Crystal, Case, Theory, Remark, Result
low-density amorphous structure of InGaZnO4 at 5.24 grams per cubic centimetre, "O atom (neighbours Ga at 1.83 Å (which has 4 O), Zn at 1.90 Å (3 O), In at 2.07 Å (6 O); 2.95 Å from the defect) at an O vacancy holding one H (charge -1; as H on metal; the missing O was bonded to 2 Ga and 2 Zn; nearest metals Ga at 1.8 Å, Zn at 2.5 Å, Ga at 2.9 Å, In at 3.3 Å and Zn at 3.5 Å)", HSE06 on r²SCAN geometries, "such values missed their lab check; a learned potential made the glass; it may ionize in a larger cell; metals trap two of the electrons, and in HSE06 such forms are almost never as stable as charge +1; includes a lasting rearrangement of the glass", ¹⁷O C_Q 4.33 MHz; asymmetry ηQ of the quadrupole coupling tensor 0.50
amorphous InGaZnO_x (In/Ga/Zn molar ratio 5/1/6), "O atom (bonded to 1 In and 2 Zn; 2.98 Å from the defect) at interstitial H (charge +1; as a hydroxyl; nearest metals Zn at 2.4 Å, Zn at 2.5 Å, In at 2.5 Å, Zn at 2.5 Å and Ga at 2.6 Å)", r2SCAN, "such values missed their lab check; a learned potential made the glass; the sign means little, as η is near 1", ¹⁷O C_Q -2.11 MHz; asymmetry ηQ of the quadrupole coupling tensor 1
amorphous In-Ga-Zn oxide (In:Ga:Zn = 2:3:1), "O atom (bonded to 1 In, 1 Ga and 2 Zn; 3.64 Å from the defect) at an O vacancy (charge +2; the missing O was bonded to 2 Ga and 1 Zn; nearest metals Zn at 1.6 Å, Ga at 2.4 Å, Ga at 2.7 Å, Zn at 3.5 Å and Ga at 3.5 Å)", HSE06 on r²SCAN geometries, such values missed their lab check; a learned potential made the glass, ¹⁷O C_Q -3.37 MHz